Calculated properties

[HSE06 + Boltzmann transport with a constant mean free path] CaCu2Si2 (calcium copper silicide) in I4/mmm, geometry optimized at the r²SCAN level (remark: the same calculation in r2SCAN missed its lab check): ordinary weak-field Hall coefficient at 295 K (negative if electron-like) (field along a) = 1.00 ×10⁻¹⁰ m³/C, ordinary weak-field Hall coefficient at 295 K (negative if electron-like) (field along c) = -0.063 ×10⁻¹⁰ m³/C, ordinary weak-field Hall coefficient at 295 K (negative if electron-like) (averaged over directions) = 0.649 ×10⁻¹⁰ m³/C
[PBEsol + Boltzmann transport with a constant mean free path] Hf-Rh compound HfRh in Pm-3m, geometry optimized at the r²SCAN level (remark: the same calculation in r2SCAN missed its lab check; the lattice has imaginary phonons at 295 K in one or more functionals): ordinary weak-field Hall coefficient at 295 K (negative if electron-like) = -0.903 ×10⁻¹⁰ m³/C
[r2SCAN + SOC + Boltzmann transport with a constant relaxation time] Sc5Sn3 in P63/mcm, r2SCAN structure (remark: the same calculation in r2SCAN missed its lab check on Hall coefficients for a constant mean free path; a component's sign depends on the scattering that is assumed): ordinary weak-field Hall coefficient at 295 K (negative if electron-like) (field along a) = -9.44 ×10⁻¹⁰ m³/C, ordinary weak-field Hall coefficient at 295 K (negative if electron-like) (field along c) = 2.59 ×10⁻¹⁰ m³/C, ordinary weak-field Hall coefficient at 295 K (negative if electron-like) (averaged over directions) = -5.43 ×10⁻¹⁰ m³/C
[RPBE + Boltzmann transport with electron-phonon scattering] Li-Ir-In compound LiIrIn2 in Fm-3m (remark: the same calculation in r2SCAN missed its lab check on Hall coefficients for a constant mean free path): ordinary weak-field Hall coefficient at 295 K (negative if electron-like) = 1.54 ×10⁻¹⁰ m³/C, phonon-limited Hall mobility at 295 K = 14 cm²/(V s)
[r2SCAN + SOC + Boltzmann transport with a constant relaxation time] La2B3Cl in P-6m2, r2SCAN structure (remark: the same calculation in r2SCAN missed its lab check on Hall coefficients for a constant mean free path; the mean Hall coefficient's sign depends on the scattering that is assumed): ordinary weak-field Hall coefficient at 295 K (negative if electron-like) (field along a) = 6.08 ×10⁻¹⁰ m³/C, ordinary weak-field Hall coefficient at 295 K (negative if electron-like) (field along c) = 32.0 ×10⁻¹⁰ m³/C, ordinary weak-field Hall coefficient at 295 K (negative if electron-like) (averaged over directions) = 14.7 ×10⁻¹⁰ m³/C
[PBEsol + Boltzmann transport with a constant relaxation time] Y-Ag compound YAg2 in I4/mmm, geometry optimized at the r²SCAN level (remark: the same calculation in r2SCAN missed its lab check on Hall coefficients for a constant mean free path): ordinary weak-field Hall coefficient at 295 K (negative if electron-like) (field along a) = -3.62 ×10⁻¹⁰ m³/C, ordinary weak-field Hall coefficient at 295 K (negative if electron-like) (field along c) = 1.04 ×10⁻¹⁰ m³/C, ordinary weak-field Hall coefficient at 295 K (negative if electron-like) (averaged over directions) = -2.06 ×10⁻¹⁰ m³/C
[HSE06 + Boltzmann transport with a constant relaxation time] Nb2AlC MAX phase, geometry optimized at the r²SCAN level (remark: the same calculation in r2SCAN missed its lab check on Hall coefficients for a constant mean free path; so anisotropic that a polycrystal's value can lie far from the mean): ordinary weak-field Hall coefficient at 295 K (negative if electron-like) (field along a) = -4.40 ×10⁻¹⁰ m³/C, ordinary weak-field Hall coefficient at 295 K (negative if electron-like) (field along c) = -0.293 ×10⁻¹⁰ m³/C, ordinary weak-field Hall coefficient at 295 K (negative if electron-like) (averaged over directions) = -3.03 ×10⁻¹⁰ m³/C
[HSE06 + Boltzmann transport with a constant relaxation time] Lu-Ni-Al compound LuNiAl2 in Cmcm, r2SCAN-relaxed structure, a < c < b (remark: the same calculation in r2SCAN missed its lab check on Hall coefficients for a constant mean free path; a component's sign depends on the scattering that is assumed; so anisotropic that a polycrystal's value can lie far from the mean): ordinary weak-field Hall coefficient at 295 K (negative if electron-like) (field along a) = -0.311 ×10⁻¹⁰ m³/C, ordinary weak-field Hall coefficient at 295 K (negative if electron-like) (field along b) = 2.32 ×10⁻¹⁰ m³/C, ordinary weak-field Hall coefficient at 295 K (negative if electron-like) (field along c) = 3.04 ×10⁻¹⁰ m³/C, ordinary weak-field Hall coefficient at 295 K (negative if electron-like) (averaged over directions) = 1.68 ×10⁻¹⁰ m³/C
[HSE06 + Boltzmann transport with a constant relaxation time] Pd5AlI2 (palladium aluminum iodide) in I4/mmm, geometry optimized at the r²SCAN level (remark: the same calculation in r2SCAN missed its lab check on Hall coefficients for a constant mean free path; without dispersion, so weakly bound layers or chains may lie too far apart; so anisotropic that a polycrystal's value can lie far from the mean): ordinary weak-field Hall coefficient at 295 K (negative if electron-like) (field along a) = 2.41 ×10⁻¹⁰ m³/C, ordinary weak-field Hall coefficient at 295 K (negative if electron-like) (field along c) = 0.637 ×10⁻¹⁰ m³/C, ordinary weak-field Hall coefficient at 295 K (negative if electron-like) (averaged over directions) = 1.82 ×10⁻¹⁰ m³/C
[r2SCAN + SOC + Boltzmann transport with a constant relaxation time] HfB12 (hafnium boride) in Fm-3m, geometry optimized at the r²SCAN level (remark: the same calculation in r2SCAN missed its lab check on Hall coefficients for a constant mean free path): ordinary weak-field Hall coefficient at 295 K (negative if electron-like) = -2.43 ×10⁻¹⁰ m³/C
[r2SCAN + SOC + Boltzmann transport with a constant mean free path] Lu2Ir3Si5 (lutetium iridium silicide) in Ibam, structure optimized with r2SCAN, axes chosen so that b > a > c (remark: the same calculation in r2SCAN missed its lab check): ordinary weak-field Hall coefficient at 295 K (negative if electron-like) (field along a) = 12.5 ×10⁻¹⁰ m³/C, ordinary weak-field Hall coefficient at 295 K (negative if electron-like) (field along b) = -0.063 ×10⁻¹⁰ m³/C, ordinary weak-field Hall coefficient at 295 K (negative if electron-like) (field along c) = 5.59 ×10⁻¹⁰ m³/C, ordinary weak-field Hall coefficient at 295 K (negative if electron-like) (averaged over directions) = 6.01 ×10⁻¹⁰ m³/C
[r2SCAN + SOC + Boltzmann transport with a constant mean free path] SrAuSi3 (strontium gold silicide) in I4mm, geometry optimized at the r²SCAN level (remark: the same calculation in r2SCAN missed its lab check; so anisotropic that a polycrystal's value can lie far from the mean): ordinary weak-field Hall coefficient at 295 K (negative if electron-like) (field along a) = 7.62 ×10⁻¹⁰ m³/C, ordinary weak-field Hall coefficient at 295 K (negative if electron-like) (field along c) = 6.68 ×10⁻¹⁰ m³/C, ordinary weak-field Hall coefficient at 295 K (negative if electron-like) (averaged over directions) = 7.30 ×10⁻¹⁰ m³/C